Computed values

* C24H10Cr2F4O10P2 in P-1, triclinic: r²SCAN+rVV10 mean Bader charge (Cr) 1.19 e, mean Bader charge (H) 0.07 e, mean Bader charge (C) 0.36 e, mean Bader charge (P) 1.45 e, mean Bader charge (O) -1.20 e, mean Bader charge (F) -0.67 e